Calculated properties

revPBE gives Ni3Pt2Co3 (Pm, No. 6) (uniaxial [010] strain of +1.5%) a D(E) averaged from about 0.2 eV below to about 0.2 eV above EF of 1.145 states/eV per atom, a spin polarization near the Fermi level of -71.16 % and a largest atomic spin magnetic moment of 1.830 Bohr magnetons.